- MoTa$_{3}$ (P2$_{1}$/m, no. 11), (010) face, 9.2 Å thick: PBEsol γ$_{surf}$ 2.74 J m-2
- LaSrSi$_{4}$ (I-4m2, no. 119), (100) face, 4.4 Å thick: r2SCAN+SOC (remark: doubtful: it includes the strain energy of another functional's geometry) γ$_{surf}$ 1.04 J m-2
- CoFeLa$_{2}$O$_{6}$ (R-3, no. 148), (11-20) face, 8.2 Å thick: r2SCAN+rVV10 (remark: doubtful: it includes the strain energy of another functional's geometry) γ$_{surf}$ 1.49 J m-2
- beta-PtO2 (Pnnm), (110) surface, 15.9 Å film: r2SCAN γ$_{surf}$ 1.49 J m-2
- AuPtCa$_{2}$ (P2$_{1}$/m, no. 11), (010) face, 8.8 Å thick: SevenNet-l3i5 (machine-learned potential) γ$_{surf}$ 0.60 J m-2
- inverse perovskite Ba$_{3}$GeO (Pnma, no. 62), (001) face, 7.4 Å thick: HISS (remark: doubtful: it includes the strain energy of another functional's geometry) γ$_{surf}$ 0.38 J m-2
- ordered Mg$_{0.5}$Cd$_{0.5}$S (Pmc2$_{1}$, no. 26), (110) face, 14.1 Å thick: HISS+SOC (remark: doubtful: it includes the strain energy of another functional's geometry) γ$_{surf}$ 0.51 J m-2
- PdRhLaSi$_{2}$ (I-4m2, no. 119), (100) face, 6.2 Å thick: PBEsol γ$_{surf}$ 1.58 J m-2
- Cd$_{3}$Mg$_{2}$S$_{3}$Te$_{2}$ (R3m, no. 160), (11-20) face, 8.5 Å thick: WC (remark: doubtful: it includes the strain energy of another functional's geometry) γ$_{surf}$ 0.37 J m-2
- CaHgO2 (R-3m), (11-20) surface, 3.6 Å film: PBEsol γ$_{surf}$ 0.49 J m-2
- Cs3NaTe4 (Immm), (010) surface, 6.5 Å film: r2SCAN γ$_{surf}$ 0.20 J m-2
- SnNiSc (P-62m, no. 189), (10-10) face, 12.3 Å thick: HSE06 (remark: doubtful: it includes the strain energy of another functional's geometry) γ$_{surf}$ 1.59 J m-2